DFT results

Mo (Im-3m), cleavage through a sheet of W on Mo sites in the (100) plane, 2.52 W per nm² or 1 per 4 primitive cells of the plane, neutral cell, cut between atomic planes 1.58 Å apart / r2SCAN+rVV10 on r2SCAN geometries (remark: the same calculation in r2SCAN missed its lab check; r2SCAN probably overstates the clean faces' magnetism) / relaxed ΔW_sep per W atom (bulk-to-surface E_seg, negative if embrittling): 0.47 eV / relative shift of the relaxed separation work from the pure-crystal value: 2.5 %